hexagonal Ta3AsP2 (P-6m2, #187); PET-OMat-S (machine-learned potential); lowest zone-center optical phonon frequency (negative if imaginary) 120.2 1/cm
BaFeCoP2 (I-4m2); DFT-PBEsol; lowest zone-center optical phonon frequency (negative if imaginary) 103.2 1/cm
cubic Rb2SCl6 (Fm-3m, #225); DFT (LDA); lowest zone-center optical phonon frequency (negative if imaginary) 64.71 1/cm; orientationally averaged electronic relative permittivity ε_r,∞ 4.290; zero-frequency electronic refractive index (directional average) 2.071; refractive index difference n_e − n_o 0.000
CsRb4Cl5 (Immm); r2SCAN+D4; lowest zone-center optical phonon frequency (negative if imaginary) 33.91 1/cm; orientationally averaged electronic relative permittivity ε_r,∞ 2.275; zero-frequency electronic refractive index (directional average) 1.508